NaLiPbF$_{6}$ (P$\bar{3}$1c, no. 163) by r2SCAN → E$_{form}$ -2.58 eV atom⁻¹
La$_{2}$Mg$_{17}$Ru$_{4}$ (I$\bar{4}$2m, no. 121) by r2SCAN → E$_{form}$ -0.11 eV atom⁻¹
Pd$_{3}$Pb$_{2}$As (Cmc2$_{1}$, no. 36) by r2SCAN → E$_{form}$ -0.36 eV atom⁻¹
Zr$_{5}$InPb$_{3}$ (P6$_{3}$/mcm, no. 193) by r2SCAN → E$_{form}$ -0.41 eV atom⁻¹